amorphous In-Ga-Zn oxide (In:Ga:Zn = 1:1:2), nearest metal to an H on metal at an O vacancy holding two H (charge +2)
functional: HSE06 on r²SCAN geometries
remark: such values missed their lab check; a learned potential made the glass; some sites include a lasting rearrangement of the glass
⁶⁷Zn nuclear quadrupole coupling constant C_Q (mean absolute value, 6 sites with Zn in that position): 26.2 MHz
lowest absolute value of C_Q(⁶⁷Zn) across 6 Zn-occupied sites: 19.8 MHz
greatest magnitude of C_Q = e²qQ/h for ⁶⁷Zn among 6 sites where the species is Zn: 40.2 MHz
⁶⁷Zn NQCC (C_Q) magnitude scatter (1σ, N = 6 Zn sites): 7.7 MHz

amorphous indium zinc oxide with an atomic In:Zn ratio of 1:3, nearest metal to an H on metal at an O vacancy holding one H (charge +1)
functional: HSE06 on r²SCAN geometries
remark: such values missed their lab check; a learned potential made the glass; some sites aren't minima in HSE06; some sites include a lasting rearrangement of the glass
⁶⁷Zn nuclear quadrupole coupling constant C_Q (mean absolute value, 20 sites with Zn in that position): 18.1 MHz
lowest absolute value of C_Q(⁶⁷Zn) across 20 Zn-occupied sites: 9.7 MHz
greatest magnitude of C_Q = e²qQ/h for ⁶⁷Zn among 20 sites where the species is Zn: 40.7 MHz
⁶⁷Zn NQCC (C_Q) magnitude scatter (1σ, N = 20 Zn sites): 6.9 MHz

amorphous In-Ga-Zn-O (In:Ga:Zn = 5:1:6), nearest metal to an H on metal at an O vacancy holding one H (charge -1; with two electrons trapped on metals)
functional: HSE06 on r²SCAN geometries
remark: such values missed their lab check; a learned potential made the glass; most sites may ionize in a larger cell; some sites aren't minima in HSE06; some sites include a lasting rearrangement of the glass; most sites are probably less stable than at charge +1
⁶⁷Zn nuclear quadrupole coupling constant C_Q (mean absolute value, 13 sites with Zn in that position): 19.2 MHz
lowest absolute value of C_Q(⁶⁷Zn) across 13 Zn-occupied sites: 6.9 MHz
greatest magnitude of C_Q = e²qQ/h for ⁶⁷Zn among 13 sites where the species is Zn: 29.5 MHz
⁶⁷Zn NQCC (C_Q) magnitude scatter (1σ, N = 13 Zn sites): 6.2 MHz

amorphous In-Ga-Zn-O (In:Ga:Zn = 2:3:1), nearest metal to an H on metal at interstitial H (charge -1)
functional: HSE06 on r²SCAN geometries
remark: such values missed their lab check; a learned potential made the glass; some sites include a lasting rearrangement of the glass; most sites probably have a lower form
⁶⁷Zn nuclear quadrupole coupling constant C_Q (mean absolute value, 6 sites with Zn in that position): 22.9 MHz
lowest absolute value of C_Q(⁶⁷Zn) across 6 Zn-occupied sites: 8.0 MHz
greatest magnitude of C_Q = e²qQ/h for ⁶⁷Zn among 6 sites where the species is Zn: 43.4 MHz
⁶⁷Zn NQCC (C_Q) magnitude scatter (1σ, N = 6 Zn sites): 13.2 MHz
mean magnitude of the nuclear quadrupole coupling constant C_Q of ⁶⁷Zn over the 3 sites bonded to 3 O and 1 H: 27.2 MHz
mean magnitude of the nuclear quadrupole coupling constant C_Q of ⁶⁷Zn over the 3 sites bonded to 4 O and 1 H: 18.5 MHz